Computed values

| Crystal | System | Method | Remark | Result |
|---|---|---|---|---|
| amorphous Ga-Zn oxide (Ga:Zn = 1:2) | Ga atom (neighbours O at 1.81, 1.84, 1.90 and 1.95 Å; nearest metal Zn at 2.79 Å; 4.5 Å from the defect) at an O vacancy holding one H (charge 0; as H on metal; the missing O was bonded to 1 Ga and 3 Zn; nearest metals Ga at 1.8 Å, Zn at 2.1 Å, Zn at 2.2 Å, Zn at 3.0 Å and Ga at 3.3 Å) | HSE06 on r2SCAN geometries | a learned potential made the glass; this form is never the stable one in HSE06 | spin-up minus spin-down s-electron count in the atomic PAW sphere 0.002 electrons; atomic p spin population (PAW sphere) 0.002 electrons; atomic d spin population ρ_d within the PAW radius 0.001 electrons |
| amorphous multicomponent oxide with In, Ga and Zn cations in a mole ratio of 1:2:1 | In atom (neighbours O at 2.08, 2.14, 2.26 and 2.32 Å; H at 2.01 Å; nearest metal Ga at 2.96 Å; 2.01 Å from the defect) at an O vacancy holding one H (charge 0; as H on metal; the missing O was bonded to 1 In, 1 Ga and 1 Zn; nearest metals Ga at 1.8 Å, In at 2.1 Å, Zn at 2.5 Å, Ga at 2.9 Å and Zn at 3.1 Å) | LAK on r2SCAN geometries | a learned potential made the glass; it may ionize in a larger cell; this form is never the stable one in HSE06 | spin-up minus spin-down s-electron count in the atomic PAW sphere 0.070 electrons; atomic p spin population (PAW sphere) 0.039 electrons; atomic d spin population ρ_d within the PAW radius 0.007 electrons |
| amorphous multicomponent oxide with In, Ga and Zn cations in a mole ratio of 2:1:2 | In atom (neighbours O at 2.10, 2.10, 2.19, 2.20, 2.23 and 2.31 Å; nearest metal Ga at 3.04 Å; 4.02 Å from the defect) at an O vacancy (charge +1; the missing O was bonded to 2 Ga and 1 Zn; nearest metals Ga at 1.6 Å, Ga at 1.9 Å, Zn at 2.1 Å, Zn at 3.0 Å and In at 3.2 Å) | HSE06 on r2SCAN geometries | a learned potential made the glass; this form is never the stable one in HSE06 | spin-up minus spin-down s-electron count in the atomic PAW sphere 0.001 electrons; atomic p spin population (PAW sphere) 0.000 electrons; atomic d spin population ρ_d within the PAW radius 0.000 electrons |
| a-InGaZnO4 at a low density of 4.75 g/cm³ | In atom (neighbours O at 2.11, 2.13, 2.16 and 2.31 Å; nearest metal Zn at 2.77 Å; 2.84 Å from the defect) with the most spin in its sphere at an O vacancy (charge +1; the missing O was bonded to 2 In, 1 Ga and 1 Zn; nearest metals Ga at 1.9 Å, Zn at 2.4 Å, In at 2.7 Å, In at 2.8 Å and Zn at 3.4 Å) | LAK on r2SCAN geometries | a learned potential made the glass; this form is never the stable one in HSE06 | spin-up minus spin-down s-electron count in the atomic PAW sphere 0.091 electrons; atomic p spin population (PAW sphere) 0.073 electrons; atomic d spin population ρ_d within the PAW radius 0.011 electrons |
| amorphous Ga2O3 | Ga atom (neighbours O at 1.80, 1.84, 1.87 and 1.88 Å; nearest metal Ga at 3.13 Å; 4.11 Å from the defect) at an O vacancy (charge +1; the missing O was bonded to 3 Ga; nearest metals Ga at 1.6 Å, Ga at 2.8 Å, Ga at 2.9 Å, Ga at 3.2 Å and Ga at 3.3 Å) | HSE06 on r2SCAN geometries | a learned potential made the glass; this form is never the stable one in HSE06 | spin-up minus spin-down s-electron count in the atomic PAW sphere 0.006 electrons; atomic p spin population (PAW sphere) 0.006 electrons; atomic d spin population ρ_d within the PAW radius 0.001 electrons |
| amorphous In-Ga oxide (In:Ga = 1:2) | O atom (neighbours Ga at 1.82 Å (which has 4 O), Ga at 1.88 Å (4 O), In at 2.15 Å (4 O); 2.87 Å from the defect) at an O vacancy (charge +1; the missing O was bonded to 1 In and 3 Ga; nearest metals In at 2.0 Å, Ga at 2.1 Å, Ga at 2.2 Å, Ga at 2.4 Å and Ga at 3.1 Å) | r²SCAN | a learned potential made the glass; this form is never the stable one in HSE06 | spin-up minus spin-down s-electron count in the atomic PAW sphere 0.012 electrons; atomic p spin population (PAW sphere) 0.058 electrons |
| amorphous Ga-Zn oxide (Ga:Zn = 5:1) | Ga atom (neighbours O at 1.85, 1.89 and 1.91 Å; nearest metal Ga at 3.04 Å; 1.89 Å from the defect) with the most spin in its sphere at an O vacancy (charge +1; the missing O was bonded to 2 Ga and 1 Zn; nearest metals Ga at 1.9 Å, Ga at 2.0 Å, Zn at 2.5 Å, Ga at 3.0 Å and Ga at 3.2 Å) | HSE06 on r2SCAN geometries | a learned potential made the glass; this form is never the stable one in HSE06 | spin-up minus spin-down s-electron count in the atomic PAW sphere 0.104 electrons; atomic p spin population (PAW sphere) 0.088 electrons; atomic d spin population ρ_d within the PAW radius 0.018 electrons |
| amorphous multicomponent oxide with In, Ga and Zn cations in a mole ratio of 10:1:1 | H atom (neighbours Zn at 1.83 Å (which has 5 O), In at 2.44 Å (5 O); nearest O at 2.24 and 2.49 Å) with the most spin in its sphere at interstitial H (charge 0; as H on metal; nearest metals Zn at 1.8 Å, In at 2.4 Å, Ga at 2.7 Å, In at 3.0 Å and Ga at 3.1 Å) | r²SCAN | a learned potential made the glass; this form is never the stable one in HSE06 | spin-up minus spin-down s-electron count in the atomic PAW sphere 0.268 electrons |